DFT (r2SCAN) run on amorphous In-Zn-O with In:Zn = 2:1, O atom (bonded to 3 In; 3.62 Å from the defect) at an O vacancy (charge +2; the missing O was bonded to 3 In; nearest metals In at 1.9 Å, In at 2.2 Å, In at 2.5 Å, In at 3.0 Å and In at 3.2 Å) (remark: such values missed their lab check; a learned potential made the glass) finished: nuclear quadrupole coupling constant C_Q of ¹⁷O = 5.41 MHz, asymmetry parameter η of the electric field gradient tensor = 0.24
DFT (r2SCAN) run on amorphous In-Ga-Zn oxide (In:Ga:Zn = 1:4:1), O atom (bonded to 3 Ga; 2.52 Å from the defect) at an O vacancy holding one H (charge -1; as H on metal; the missing O was bonded to 1 In, 1 Ga and 1 Zn; nearest metals Zn at 2.2 Å, Ga at 2.2 Å, In at 2.5 Å, Ga at 2.8 Å and Zn at 3.1 Å) (remark: such values missed their lab check; a learned potential made the glass; it may ionize in a larger cell; metals trap two of the electrons, and in HSE06 such forms are almost never as stable as charge +1) finished: nuclear quadrupole coupling constant C_Q of ¹⁷O = 4.65 MHz, asymmetry parameter η of the electric field gradient tensor = 0.69
LAK on r2SCAN geometries run on amorphous indium gallium zinc oxide with an atomic ratio of In:Ga:Zn = 2:3:1, O atom (bonded to 1 Ga and 2 Zn; to 1 Ga and 3 Zn without the defect; 3.55 Å from the defect) at interstitial H (charge -1; as a hydroxyl; nearest metals In at 2.3 Å, Ga at 2.5 Å, Ga at 2.6 Å, Ga at 2.7 Å and Zn at 3.0 Å) (remark: such values missed their lab check; a learned potential made the glass; metals trap two of the electrons, and in HSE06 such forms are almost never as stable as charge +1; includes a lasting rearrangement of the glass) finished: nuclear quadrupole coupling constant C_Q of ¹⁷O = 4.13 MHz
HSE06 on r2SCAN geometries run on glassy In₂O₃, O atom (bonded to 3 In; 2.21 Å from the defect) at an O vacancy holding one H (charge +1; as H on metal; the missing O was bonded to 3 In; nearest metals In at 2.1 Å, In at 2.2 Å, In at 2.3 Å, In at 3.1 Å and In at 3.2 Å) (remark: such values missed their lab check; a learned potential made the glass) finished: nuclear quadrupole coupling constant C_Q of ¹⁷O = 5.09 MHz
DFT (r2SCAN) run on amorphous indium gallium zinc oxide with an atomic ratio of In:Ga:Zn = 1:2:1, O atom (bonded to 1 In and 3 Zn; 3.69 Å from the defect) at an O vacancy (charge +2; the missing O was bonded to 2 In, 1 Ga and 1 Zn; nearest metals In at 2.3 Å, In at 2.5 Å, Ga at 2.5 Å, Zn at 2.5 Å and In at 3.3 Å) (remark: such values missed their lab check; a learned potential made the glass) finished: nuclear quadrupole coupling constant C_Q of ¹⁷O = -2.23 MHz, asymmetry parameter η of the electric field gradient tensor = 0.67
r2SCAN with semicore states run on amorphous In-Ga oxide (In:Ga = 1:5), O atom (bonded to 2 Ga at 1.78 Å), defect-free, quenched sample 6 (remark: such values missed their lab check; a learned potential made the glass) finished: nuclear quadrupole coupling constant C_Q of ¹⁷O = -5.79 MHz
r2SCAN with semicore states run on amorphous Ga-Zn-O with Ga:Zn = 5:1, O atom (bonded to 3 Ga at 1.84 to 2.10 Å), quenched structure 7, no defects (remark: such values missed their lab check; a learned potential made the glass) finished: nuclear quadrupole coupling constant C_Q of ¹⁷O = 6.58 MHz
LAK on r2SCAN geometries run on amorphous Ga-Zn-O with Ga:Zn = 1:2, O atom (bonded to 1 Ga and 2 Zn; 3.33 Å from the defect) at an O vacancy holding one H (charge -1; as H on metal; the missing O was bonded to 4 Zn; nearest metals Zn at 1.8 Å, Zn at 1.8 Å, Zn at 2.0 Å, Zn at 2.2 Å and Ga at 3.1 Å) (remark: such values missed their lab check; a learned potential made the glass; it may ionize in a larger cell; metals trap two of the electrons, and in HSE06 such forms are almost never as stable as charge +1) finished: nuclear quadrupole coupling constant C_Q of ¹⁷O = 2.84 MHz
HSE06 on r2SCAN geometries run on amorphous In-Zn-O with In:Zn = 1:2, O atom (bonded to 2 In and 2 Zn; 2.86 Å from the defect) at an O vacancy holding two H (charge 0; as two H on metals; the missing O was bonded to 2 In and 2 Zn; nearest metals In at 2.1 Å, Zn at 2.2 Å, Zn at 2.4 Å, In at 2.8 Å and Zn at 3.0 Å) (remark: such values missed their lab check; a learned potential made the glass; includes a lasting rearrangement of the glass; the sign means little, as η is near 1) finished: nuclear quadrupole coupling constant C_Q of ¹⁷O = 2.03 MHz
LAK on r2SCAN geometries run on amorphous Ga-Zn-O with Ga:Zn = 1:1, O atom (bonded to 2 Ga and 2 Zn; 3.24 Å from the defect) at an O vacancy holding one H (charge +1; as H on metal; the missing O was bonded to 2 Ga and 1 Zn; nearest metals Ga at 1.8 Å, Zn at 2.1 Å, Ga at 2.8 Å, Zn at 2.9 Å and Ga at 3.2 Å) (remark: such values missed their lab check; a learned potential made the glass) finished: nuclear quadrupole coupling constant C_Q of ¹⁷O = 3.64 MHz
DFT (r2SCAN) run on amorphous In-Ga oxide (In:Ga = 1:2), O atom (bonded to 1 In and 2 Ga; 3.60 Å from the defect) at interstitial H (charge -1; as H on metal; nearest metals Ga at 1.6 Å, Ga at 1.8 Å, Ga at 2.9 Å, Ga at 3.1 Å and In at 3.2 Å) (remark: such values missed their lab check; a learned potential made the glass; usually not the lowest form at this charge; includes a lasting rearrangement of the glass) finished: nuclear quadrupole coupling constant C_Q of ¹⁷O = 5.31 MHz, asymmetry parameter η of the electric field gradient tensor = 0.51
LAK on r2SCAN geometries run on amorphous In-Ga-Zn oxide (In:Ga:Zn = 3:2:1), O atom (bonded to 2 In and 2 Ga; 3.29 Å from the defect) at interstitial H (charge -1; as H on metal; nearest metals In at 1.8 Å, In at 2.2 Å, Ga at 3.0 Å, Zn at 3.6 Å and In at 3.7 Å) (remark: such values missed their lab check; a learned potential made the glass; usually not the lowest form at this charge; includes a lasting rearrangement of the glass) finished: nuclear quadrupole coupling constant C_Q of ¹⁷O = 3.12 MHz